First-principles data

GdCuO₂ (space group R3̄m) by PBEsol => net magnetization 1.75 μB/atom
BaMo₂F₈(010) surface (space group Immm), 8.3 Å slab by r2SCAN (remark: not the ground state) => net magnetization 0.55 μB/atom
BaEr2NiO5 (space group Immm) by TASK => net magnetization 0.88 μB/atom
MoBiF₆ (space group R3̄) by HISS => net magnetization 0.38 μB/atom
BaSr2FeSn2O9 (space group P-3m1) by r2SCAN+rVV10 => net magnetization 0.27 μB/atom
PrCu₂Sn₂(100) surface (space group P4/nmm), 4.4 Å slab by PBEsol => net magnetization 0.45 μB/atom
zircon-type GdVO₄(100) surface, 3.6 Å slab by PBEsol+SOC => net magnetization 1.16 μB/atom
Pt₄Ni₃Sn(100) surface (space group I4/mmm), 5.8 Å slab by AM05 (remark: doubtful) => net magnetization 0.26 μB/atom
MnB₄(010) surface (space group Pnnm), 13.3 Å slab by mBEEF => net magnetization 0.20 μB/atom
Rh5Co (space group P-3m1), (10-10) surface, 4.6 Å film by r2SCAN+rVV10 => net magnetization 1.23 μB/atom
Co₃NiCu₁₀ (space group C2) by PBEsol => net magnetization 0.33 μB/atom
Mg₅MnPt₆(001) surface (space group Immm), 6.2 Å slab by HSE06 => net magnetization 0.44 μB/atom
Ni₅Cu(101) surface (space group P4/mmm), 9.6 Å slab by HSE06 => net magnetization 0.69 μB/atom
Cs₂IrOCl₅(001) surface (space group Cmcm), 17.3 Å slab by r2SCAN+D3(BJ) => net magnetization 0.22 μB/atom
Na₂CrF₄(010) surface (space group P2₁/c), 18.7 Å slab by HSEsol => net magnetization 0.57 μB/atom
CsCrSe2 (space group R-3m), (11-20) surface, 3.9 Å film by r2SCAN => net magnetization 0.75 μB/atom
BaVNiP₂ (space group I4̄m2) by HSE06 => net magnetization 0.20 μB/atom
IrNi₄, slab model of the (100) surface, t_film ≈ 8 Å, surface ∥ parent {310}_cubic, outermost Ni → Pt by PBEsol => net magnetization 0.46 μB/atom
MoGa₂SbO₈ (space group Cmmm) by PBEsol (remark: not the ground state; doubtful: two programs disagree under PBEsol) => net magnetization 0.01 μB/atom
Fe₆Ga(0001) surface (space group R3̄m), 5.7 Å slab by HSE06 (remark: doubtful: the cells may be in different spin or electronic states, so their differences needn't come from the stated change) => net magnetization 2.44 μB/atom
NiCu₃(110) surface (space group P4/mmm), 3.5 Å slab by HISS => net magnetization 0.22 μB/atom
LiCrSe2 (space group R-3m) by PBEsol+U+SOC => net magnetization 0.75 μB/atom
SrCrMn₂F₈ (space group Cmmm) by MS0 (remark: not the ground state) => net magnetization 1.00 μB/atom
FeCo₂B₄ (space group Immm) by r2SCAN+rVV10 => net magnetization 0.37 μB/atom